Computed values

| Compound | Case | Method | Remark | Length of the O–Ga bond [angstrom] | Length of the O–In bond [angstrom] | Bond length between surface O and adsorbate Ga [angstrom] |
|---|---|---|---|---|---|---|
| InGaZnO4 (amorphous, bare surface) | surface O atom (bonded to Ga and In, and to Ga of the adsorbate; 0.1 Å below the adsorbate-free surface's top heavy atom) beside intact adsorbed GaMe3, coverage 0.86 per nm² | r²SCAN+rVV10 | one small patch, and a learned potential made the glass; at best metastable, as a reacted form is lower | 1.81 | 2.06 | 2.00 |